Calculated properties

AuCs₅P₂ (R3̄m) | DFT-PBEsol | volume: 36.3 Å³/atom